formula	symmetry	case	theory	remark	ΔE_f [eV]
Si₂Te	-	neutral Si vacancy (next to 2 Si and 2 Te) in a sheet, supercell of 24 atoms, under silicon-rich conditions	PET-OMAD-S (machine-learned potential)	doubtful	0.97
tetragonal Co₃CuAl₄	P4/mmm	neutral antisite Cu on the Al sublattice (8-fold site), 32-atom supercell, referenced to the pure elements	HSE06	doubtful: it includes the strain energy of another functional's geometry	1.94
trigonal Ga₅AlN₅As	P3	neutral Ga vacancy (site 3 of 3), 36-atom supercell, referenced to the pure elements	LDA	doubtful: it includes the strain energy of another functional's geometry	7.01
cubic ScCoCuSn	F4̄3m	neutral Co vacancy, 32-atom supercell, referenced to the pure elements	r2SCAN	-	-0.49
cubic NaIn₂GaF₆	Fm3̄m	neutral antisite Ga on the Na sublattice, 40-atom supercell, referenced to the pure elements	PBEsol	-	3.35
orthorhombic SrAl	Cmcm	neutral Sr vacancy, supercell of 32 atoms, under aluminum-rich conditions	PET-MAD-S 1.6 (machine-learned potential)	-	0.80
monoclinic MnGeCl₄	C2/m	neutral Mn vacancy, 36-atom supercell, referenced to the pure elements	rVV10	-	1.90
MgRh2Al	Fm-3m	neutral Mg vacancy, 32-atom cell, from the pure elements	PBEsol	doubtful	2.98
Ir3Pt	I4/mmm	neutral Ir vacancy (site 2 of 2), 32-atom cell, Pt-rich	rev-vdW-DF2	doubtful: it includes the strain energy of another functional's geometry	1.38
tetragonal FeBiO₄	I4₁md	neutral O vacancy (2-fold site), 36-atom supercell, referenced to the pure elements	PBEsol	-	1.48
trigonal In₂Bi₂Se₅	P3̄m1	neutral Se vacancy (next to 6 In), 36-atom supercell, referenced to the pure elements	r²SCAN+D3(BJ)-ATM	doubtful	1.57
tetragonal La₂Ni₂GeSi	P4mm	neutral antisite Ge on the Si sublattice, 24-atom supercell, referenced to the pure elements	r2SCAN	-	0.00